Calculated properties

Task: estimate the HSE06 ΔSCF on r²SCAN+rVV10 geometries result for a Cl atom (in Cl5W; bonded to W; Cl-W 2.28 Å; one of 2 alike) of reacted WCl6 (split into Cl5W (on Hf and O) and Cl (on Hf)) on hydroxylated monoclinic HfO2(-111), with 2.3 terminal OH and 2.3 bridging OH per nm² (coverage 0.76 per nm²) (remark: its lab check passed, but had no case like this; other products may be lower; less sure, as electrons probably drifted into a level that the hole pulls down).
Answer: Cl 2p3/2 binding energy (referenced to the vacuum level of the adsorbate-free surface, calibrated to one measured line) 204.50 eV